Simulation summary

| compound | case | method | nearest surface Ir distance from adsorbate N [Å] | N–N bond distance in the adsorbate [Å] |
|---|---|---|---|---|
| N2 adsorbed on a (111) iridium surface already carrying 1.9 ethylcyclopentadienyl ligands per square nanometer | lateral cell area: 1.61 nm² | rev-vdW-DF2 | 1.90 | 1.13 |